Simulation summary

An In atom (neighbours O at 2.14, 2.16, 2.16, 2.21, 2.34 and 2.39 Å; nearest metal Zn at 3.07 Å; 2.65 Å from the defect) at interstitial H (charge +1; as a hydroxyl; nearest metals In at 2.5 Å, In at 2.6 Å, In at 2.6 Å, In at 2.7 Å and Ga at 2.8 Å) in In-Ga-Zn oxide (amorphous, 4:1:1 metal atomic ratio) was studied in DFT (r2SCAN) (remark: such values missed their lab check, which had only other elements; a learned potential made the glass), where its C_Q(¹¹⁵In) equals 243 MHz and its EFG asymmetry parameter η equals 0.50.
Within DFT (r2SCAN), Ti_Ga near the a-Al2O3/a-InGa3Zn2O8 interface (0.4 Å into the amorphous InGa3Zn2O8 from interface 1, at a site bonded to 4 O, Fermi level at the VBM of amorphous InGa3Zn2O8, against hcp Ti and α-Ga) (remark: one site in one model; not checked against measurements) is found to have a formation energy of the +1 charge state of -5.36 eV.
the reaction CH3OH* → CH3O* + H* on Ir(211) precovered with 1.6 acac per nm² (1.82 nm² cell, acac: acetylacetonate) was studied in optB88-vdW//rev-vdW-DF2 (remark: the same calculation in rev-vdW-DF2 missed its lab check on clean surfaces' barriers; the layer has a lower arrangement that the search missed; the barrier may be too high, as the path starts above the reactants' lowest state; the search may have missed a lower arrangement of the layer; the clean surface's cell may differ in width), where its TS energy shift, covered minus clean surface, gas-referenced equals 0.15 eV.
An O atom (bonded to 4 In; 3.68 Å from the defect) at interstitial H (charge -1; as a hydroxyl; nearest metals In at 2.4 Å, Zn at 2.5 Å, In at 2.7 Å, In at 2.9 Å and In at 2.9 Å) in amorphous ternary oxide containing indium and zinc in a mole ratio of 5 to 1 was studied in DFT (r2SCAN) (remark: not checked against measurements; a learned potential made the glass; it may ionize in a larger cell; metals trap two of the electrons, and in HSE06 such forms are almost never as stable as charge +1; without the cell's charged background, about 0.2 eV higher per unit of positive charge; with the core hole its sign may differ), where its initial-state O 1s core-level binding energy shift relative to the O average in the defect-free film equals 0.33 eV and its O 1s binding energy shift in the initial-state approximation, relative to the same atom without the defect equals -0.20 eV.